Within r2SCAN + Landauer transport, the Σ5 (210)[001] symmetric tilt grain boundary in fluorite NiSi2 (remark: this method missed its lab check on pure metals' clean boundaries; a lower structure may exist) is found to have an area-normalized resistance of 4.18 fΩ m², an average probability of electron reflection of 69.0 % and a Landauer G/A of 0.1651 ×10¹⁵ S/m².
Within DFT-PBEsol, the (3 3 -1) surface of Cu (space group Fm-3m) (unreconstructed, vicinal to (110)) (remark: not checked against measurements) is found to have a surface energy of 1.85 J/m^2.
Within r2SCAN+rVV10, a shorted capacitor of wurtzite Al0.67Sc0.33N (0001) on Ti-ended TiN(111) and under Ru(0001) (8 cation planes thick, ordered alloy with zigzag chains of the rarer cation, rock-salt TiN and hcp Ru strained to fit the film, abrupt single-domain model, polarized toward the top interface) (remark: not checked against measurements) is found to have an average out-of-plane polar off-centering of cations relative to anions in the bulk of 0.50 Å.
An O atom (of a hydroxyl; neighbours Ga at 2.05 Å (which has 4 O), Zn at 2.07 Å (4 O), In at 2.28 Å (5 O); H at 0.970 Å; 0.97 Å from the defect) at interstitial H (charge -1; as a hydroxyl; nearest metals Ga at 2.3 Å, Zn at 2.3 Å, In at 2.6 Å, Ga at 2.8 Å and Ga at 3.0 Å) in amorphous multicomponent oxide with In, Ga and Zn cations in a mole ratio of 1:2:1 was studied in HSE06 on r2SCAN geometries (remark: such values missed their lab check; a learned potential made the glass; it may ionize in a larger cell; metals trap two of the electrons, and in HSE06 such forms are almost never as stable as charge +1), where its C_Q (e²qQ/h) of ¹⁷O equals -5.86 MHz and its quadrupolar asymmetry parameter η_Q equals 0.26.
Zn on Si's site in 4H-SiC (space group P63mc) (4H polytype, charge -1, spin 1/2, on the hexagonal site of Si, about Cs symmetry, nucleus: C with 4 Si at 1.88 to 1.90 Å, 5.99 Å from the atom with the most spin, mean of 2 alike) was studied in r2SCAN on HSE06 geometries, where its Voronoi spin population of the atom equals 0.025 electrons.
ZrO2:Sc (Pca2₁, 6.25% cation-site substitution, 1.56% of O sites vacant for charge balance) ((111)-oriented film at 0% epitaxial strain, biaxial, one Zr30Sc2O63 special quasirandom structure, uniform switching through the t-phase) was studied in DFT-PBEsol (remark: not checked against measurements), where its ferroelectric switching barrier equals 30.2 meV per formula unit, its E_reversed − E_initial (dopants fixed in place) equals 4.2 meV per formula unit and its P_s along c (ΔP/2) equals 50.3 μC/cm².
the nitrogen-on-oxygen substitutional defect in amorphous indium-gallium-zinc oxide (In:Ga:Zn molar ratio of 3:1:1) (E_F = E_C, relative to ½N2 and ½O2, O site with In neighbors at 2.10, 2.18, 2.23 and 2.40 Å in the pristine host) was studied in HISS (remark: a learned potential made the glass; not checked against measurements, and a related check on crystals missed; one site in one model), where its energy required to form the defect in charge state +1 equals 6.77 eV and its energy required to form the defect in charge state -1 equals 3.59 eV.
Within r2SCAN+rVV10, Pt(MeCp)Me3 adsorbed on fluorinated monoclinic ZrO2(-111), with 18.0 F per nm² (adsorbed as the whole molecule, 0.75 per square nanometre) (remark: the surface is metastable, as it has a lower form; a bond of the surface opens) is found to have a Q_Bader(adsorbate), net of 0.12 e and an adsorption-induced vacuum level shift of -0.52 eV.
the gas-phase ion-pair formation e⁻ + Ag(CNMe) → Ag⁺ + CNMe⁻ (as loosely held pieces) + e⁻ (CNMe: methyl isocyanide) was studied in B2GP-PLYP-D3(BJ)//ωB97X-D3(BJ) (remark: not checked against measurements), where its thermodynamic threshold (T = 0 K) equals 8.02 eV.
a shorted BaTiO3-based FeCAP (P4mm phase, (001) orientation) with Pt(001) electrodes (17 cation planes thick, ending in BaO, at -1% biaxial strain, fcc Pt strained to fit the film, abrupt single-domain model, planes counted from the interface that the polarization points away from) was studied in r2SCAN+rVV10 (remark: not checked against measurements), where its out-of-plane polar displacement of cations relative to anions in cation layer 1 equals 0.40 Å, its out-of-plane polar displacement of cations relative to anions in cation layer 2 equals 0.17 Å, its out-of-plane polar displacement of cations relative to anions in cation layer 3 equals 0.18 Å, its out-of-plane polar displacement of cations relative to anions in cation layer 4 equals 0.18 Å, its out-of-plane polar displacement of cations relative to anions in cation layer 5 equals 0.18 Å and its out-of-plane polar displacement of cations relative to anions in cation layer 6 equals 0.18 Å.
gaseous Ir(EtCp)⁻ (anion of: (ethylcyclopentadienyl)iridium) was studied in ωB97M-V//ωB97X-D3(BJ), where its multiplicity of the electronic ground state equals 4.
Within ωB97M-V/SMD//B3LYP-D4 with 12 explicit outer waters and a learned potential's vibrations, the aqueous conversion of [MoO2(C3H3O4)2(H2O)] (octahedral, singlet, ligand bound by 3 carboxyl O, protonated at carboxyl O ×2) to [MoO2(C3H3O4)(C3H4O4)(OH)] (octahedral, singlet, ligand bound by 3 carboxyl O, protonated at carboxyl O ×3) (balanced by liquid water; ligand, in any protonation state: malonate) (remark: not checked against measurements; unsure by about 10 kJ/mol; a species often fell apart among outer waters) is found to have a change in standard Gibbs free energy at 25 °C of 1.0 kJ/mol.
Within RPBE on rescaled r2SCAN geometries, a freestanding (010) thin film (t = 1.17 nm) of NiSi (space group Pnma) (thickness: 7 atomic layers, top-side adsorbate: ordered O at 3.5 atoms/nm², temperature: 300 K, transport direction: [001]) (remark: not checked against measurements) is found to have a ballistic conductance per unit width at E − E_F = -0.2 eV of 4.50 G₀/nm, a ballistic conductance per unit width at E − E_F = -0.1 eV of 5.06 G₀/nm, a ballistic conductance per unit width at E − E_F = +0.1 eV of 5.64 G₀/nm and a ballistic conductance per unit width at E − E_F = +0.2 eV of 5.22 G₀/nm.
Within r2SCAN on r2SCAN+rVV10 geometries, an I atom (bonded to Hf) of intact adsorbed HfI4 on Ir(111) with a quarter monolayer of O adsorbed at fcc hollows in a (2×2) pattern (adsorbed at an areal density of 0.98/nm²) (remark: partly dissociated, with a bond stretched by over 18%; at best metastable, as a reacted form is lower; a bond of the surface opens) is found to have an atoms-in-molecules (AIM) charge on I in the ground state of -0.56 e, a Bader charge on I in the core-hole state, including the charge of the hole of 0.03 e and an adsorbate's uptake of Bader electrons in response to core ionisation (overstates the charge transfer) of 0.81.
Within r2SCAN+rVV10, the reaction AlCl3(g) → AlCl2* + Cl* (dissociative adsorption) at the two atoms of one dimer (bare Si and bare Si) on otherwise Cl-covered Si(001)-2×1 (2.36 nm² cell) (remark: not checked against measurements) is found to have an initial-state adsorption energy ΔE_ads (negative if energetically favourable) of -1.98 eV and a ΔE_rxn (separated reactants → product) of -1.97 eV.
Within rev-vdW-DF2, CH2NH2* on the Mo/N-terminated β-Mo2N(001) surface (remark: the program warned about an electronic state) is found to have an adsorbate net charge from Bader charge analysis of -0.34 e, a ΔΦ upon adsorption (1 adsorbate per 1.08 nm²) of -0.50 eV and a wavenumber of the stiffest harmonic adsorbate mode of 3413 1/cm.